1. hydroxylated β-Ga2O3(010), with 5.8 terminal OH and 5.8 bridging OH per nm², reaction O-H* + GaEt3 → O-GaEt2* + C2H6 (first ligand exchange), 1.37 nm² cell: r2SCAN+rVV10 (remark: not checked against measurements) reactant adsorption energy (negative if bound) -1.34 eV, reaction energy from separated reactants to separated products -1.81 eV, ΔE_rxn from the separated reactants to the separated products, at the most favourable site found -2.27 eV, E_rxn with the gaseous product still adsorbed, relative to the separated reactants -2.09 eV, desorption energy of the gas-phase product 0.28 eV
2. amorphous SiO2 surface with 4.1 OH nm⁻², etch step (*O)2SiF(OH) + HCl(g) → (*O)2SiClF + H2O(g) (HCl replacing OH), initial bond lengths at one Si site: Si–F 1.59 Å, Si–O 1.59, 1.61, 1.63 Å, cell area 1.45 nm²: r2SCAN+rVV10 (remark: not checked against measurements; one patch of a glass that a learned potential made; one site of one small amorphous model; the reference surface relaxed to a lower form; the surface is metastable, as it has a lower form) reactant adsorption energy before reaction (negative means binding) -0.34 eV, reaction energy from the separated reactants to the separated products 0.30 eV, energy change from the separated reactants to the products as adsorbed, desorption not included -0.24 eV, desorption energy of the volatile product 0.54 eV